First-principles data

We ran MVS on P2O2S (P-3m1) and found that its density of states N(E) averaged over approximately E_F ± 0.2 eV is 0.164 states/eV per atom. We ran r2SCAN+rVV10 on SnAuAg (I4mm) and found that its density of states N(E) averaged over approximately E_F ± 0.2 eV is 0.280 states/eV per atom and its mean Fermi speed is 10.92 10⁵ m/s. When Zn2ZrTi (Fm-3m) is calculated with vdW-DF-cx, the density of states N(E) averaged over approximately E_F ± 0.2 eV is 0.348 states/eV per atom. When SnAg2Sb (R3m) is calculated with DFT (LDA), the density of states N(E) averaged over approximately E_F ± 0.2 eV is 0.414 states/eV per atom and the mean Fermi speed is 8.409 10⁵ m/s.